Crystal  Space group  Method  Result
CaYSe2F  P4/nmm  r²SCAN  bulk modulus 63 GPa
monoclinic Bi₅SnIn₇  Cm, no. 8  r²SCAN+rVV10  volume 29.6 Å³/atom
rhombohedral Fe₈Ta₃Hf  R3m, no. 160  r²SCAN  electrons per atom (filled shells, Hf 5d) 3.2; band centre from the Fermi level (filled shells, Hf 5d) -2.72 eV; electrons per atom (filled shells, Ta 5d) 4.1; band centre from the Fermi level (filled shells, Ta 5d) -2.62 eV; electrons per atom (filled shells, Fe 3d) 6.7; band centre from the Fermi level (filled shells, Fe 3d) -2.74 eV
V2Rh5Ge  Pbam  r²SCAN  energy of formation -0.49 eV/atom
tetragonal Ni₃NbCa₂As₄  P4̄m2, no. 115  r²SCAN  energy of formation -0.72 eV/atom
cubic RhFe₃  Fm3̄m, no. 225  r²SCAN  states at the Fermi level 0.28 per eV per atom
monoclinic YNd₂Tl₃Te₆  C2/m, no. 12  r²SCAN+rVV10  field gradient Vzz (Y) -0.79 ×10²¹ V/m²; field gradient's asymmetry (Y) 0.46
monoclinic Sb₂CNH₃F₁₄  P2₁/m, no. 11  HSE06  computed least direct gap 7.26 eV; computed band gap with spin-orbit coupling 7.23 eV; computed least direct gap with spin-orbit coupling 7.26 eV
monoclinic Pu₂Fr₂O₇  C2/m, no. 12  r²SCAN  magnetisation 0.21 T
orthorhombic InCu₂Ba₆  Immm, no. 71  r²SCAN  mean Bader basin volume (Ba) 39.0 Å³; mean Bader basin volume (Cu) 36.3 Å³; mean Bader basin volume (In) 62.2 Å³
triclinic C₁₆H₁₃BrO₂S  P1̄, no. 2  r²SCAN+rVV10  electrons per atom (filled shells, S 3p) 2.8; band centre from the valence band top (filled shells, S 3p) -5.30 eV; electrons per atom (filled shells, Br 4p) 5.0; band centre from the valence band top (filled shells, Br 4p) -2.62 eV
Ca3Ag5  P-62m  r²SCAN  width of hyperbolic range 0.00 eV; mean interband ε2 from 800 to 2500 nm 26